Computed values

When a vacancy of Se in free-standing monolayer SnSe (puckered) is calculated with dielectric-dependent range-separated hybrid r2SCAN (remark: one charge is never the lowest in HSE06 (negative U); such values missed their lab check), the trap level Et − Ev (−/0) is 1.48 eV, the trap depth Ec − Et (−/0) is 0.72 eV and the CTL (0/-1) w.r.t. vacuum is -3.61 eV. We ran optB86b-vdW on r2SCAN geometries on Li replacing W (Li_W) in WN (tungsten mononitride) (Pm-3m) (remark: not checked against measurements) and found that its dissolution energy of Li with elemental bulk Li and W as reference states is 1.60 eV.